1. single interstitial La atom in a-Si4O5N2, charge state +3, averaged over the lowest-energy site in each cell: r2SCAN (remark: this method missed its lab check; a learned potential made the glass) nearest-neighbour distance from La 2.36 Å